[PET-MAD-S 1.6 (machine-learned potential)] NiAs-type TiAs, (0001) biaxial strain, ε = -0.8%: volume = 17.5 Å³ per atom
[SevenNet-l3i5+D3(BJ) (machine-learned potential)] Pb2SnTiO6 [Pmm2]: volume = 13.4 Å³ per atom
[PBE] SrZn2N2 [P-3m1]: volume = 13.9 Å³ per atom
[r²SCAN+D3(BJ)] NbW3Se8 [Pmm2], -2% uniaxial strain parallel to [100]: volume = 20.6 Å³ per atom
[SevenNet-0 (machine-learned potential)] In3NAs2 [P3m1]: volume = 24.6 Å³ per atom
[SevenNet-0 (machine-learned potential)] Mg4CuS5 [I4/mmm]: volume = 17.2 Å³ per atom
[PET-OMat-S (machine-learned potential)] Sn2Pb3Si3 [Pm] (remark: doubtful: it relaxed to a cell whose proportions differ from the given one's by over 8%): volume = 31.7 Å³ per atom
[PBE] InBP2 [R3m]: volume = 18.6 Å³ per atom
[MACE-MPA-0 (machine-learned potential)] Sn2CGe [P3m1]: volume = 22.2 Å³ per atom
[Stillinger-Weber (force field)] Cd3Zn2S3Se2 [R3m]: volume = 24.0 Å³ per atom
[r2SCAN] Ti6NbN7 [R-3m]: volume = 9.7 Å³ per atom
[PET-OMAD-S (machine-learned potential)] BiGaS3 [R3c], P = 0.5 GPa: volume = 21.7 Å³ per atom
[PBEsol] ordered MgSe0.2Te0.8 [R3m]: volume = 31.9 Å³ per atom
[PET-OMat-S (machine-learned potential)] Pt3NiGe2Si2 [Pm], +3% biaxial strain in the (001) plane: volume = 15.7 Å³ per atom
[PBEsol] CSi3 [P3m1], (0001) biaxial strain, ε = -1%: volume = 14.4 Å³ per atom
[BLYP] K2Zn3N2Te [P6/mmm], P = 0.5 GPa: volume = 26.3 Å³ per atom